We ran PBEsol ΔSCF on r2SCAN+rVV10 geometries on an F atom (in F2N; bonded to N; one of 2 alike) of reacted NF3 (split into CH3F2N (with CH3 from the slab, with no bond to the surface) and F (on Si)) on α-cristobalite SiO₂(101) surface with 2.4 OSi(CH3)3 and 2.4 OH groups per nm² (surface concentration Γ = 0.61 nm⁻²) (remark: its lab check passed, but had no case like this; one of several forms of this termination; other products may be lower) and found that its core-level F 1s binding energy (from the vacuum level of the adsorbate-free surface, calibrated to one measured line) is 691.56 eV.
When an F atom (bonded to Si of the surface) of reacted hexafluorobutadiene (split into C4F5 (on Si) and F (on Si)) on Si(100)-(2×1) with every dimer capped by one OH and one H, the OH groups aligned on one side of the row (surface concentration Γ = 0.85 nm⁻²) is calculated with HSE06 ΔSCF on r2SCAN+rVV10 geometries (remark: its lab check passed, but had no case like this; other products may be lower), the core-level F 1s binding energy (from the vacuum level of the adsorbate-free surface, calibrated to one measured line) is 690.11 eV.
When an F atom (bonded to Si, and to Al of the surface; F-Si 1.73 Å, F-surface Al 1.98 Å) of intact adsorbed SiF4 on amorphous Al₂O₃ surface with F at an areal density of 7.2 atoms/nm² (surface concentration Γ = 0.90 nm⁻²) is calculated with r2SCAN ΔSCF on r2SCAN+rVV10 geometries (remark: its lab check passed, but had no case like this; one small patch, and a learned potential made the glass; the surface is metastable, as it has a lower form; at best metastable, as a reacted form is lower; a bond of the surface opens), the core-level F 1s binding energy (from the vacuum level of the adsorbate-free surface, calibrated to one measured line) is 693.42 eV.
When an F atom (in F5W; bonded to W; one of 2 alike) of reacted WF6 (split into F5OW (with O from the slab, on Hf) and F (on Hf)) on bare monoclinic HfO2(001) (coverage 0.95 per nm²) is calculated with HSE06 ΔSCF on r2SCAN+rVV10 geometries (remark: its lab check passed, but had no case like this; the surface is metastable, as it has a lower form; other products may be lower; less sure, as electrons probably drifted into a level that the hole pulls down), the core-level F 1s binding energy (from the vacuum level of the adsorbate-free surface, calibrated to one measured line) is 692.38 eV.
We ran RPBE ΔSCF on r2SCAN+rVV10 geometries on an F atom (bonded to W; one of 4 alike) of intact adsorbed WF6 on O(2×2)/Ru(0001) surface with hcp-site O at 1/4 ML coverage (surface concentration Γ = 0.99 nm⁻²) (remark: its lab check passed, but had no case like this; partly dissociated, with a bond stretched by over 18%; a bond of the surface opens) and found that its core-level F 1s binding energy (from the Fermi level, calibrated to one measured line) is 683.59 eV.
We ran PBEsol ΔSCF on r2SCAN+rVV10 geometries on an F atom (in C4F4; bonded to C; one of 2 alike) of reacted hexafluorobutadiene (split into C4F4 (on Mo) and 2 × F (on Mo)) on pristine Mo(110) (surface concentration Γ = 0.89 nm⁻²) (remark: its lab check passed, but had no case like this; other products may be lower) and found that its core-level F 1s binding energy (from the Fermi level, calibrated to one measured line) is 686.10 eV.